Calculated properties

Task: estimate the GGA-PBE result for LiLaP2O7 [I-4m2] (remark: doubtful).
Answer: density of states within about 0.4 eV of the Fermi level 0.042 states/eV per atom